First-principles data

formula & space group & case & method & result \\
\hline
Ba$_2$CaS$_3$ & P$\bar{3}$m1 & La dopant on a Ba site, La doping level: 25% & r2SCAN & calculated widest gap near the Fermi level 1.957 eV; calculated gap between filled and empty levels 0.000 eV \\
Nb4Mo3Ru7 & P2/m & - & r2SCAN & density of states within about 0.4 eV of the Fermi level 0.634 states/eV per atom \\
MgZrPdZn & F$\bar{4}$3m & (110) face, 4.6 Å thick film & r2SCAN & calculated band gap 0.0 eV \\
Fe2CoAl & F-43m & - & optB86b-vdW & magnetic moment 1.2 μB per atom \\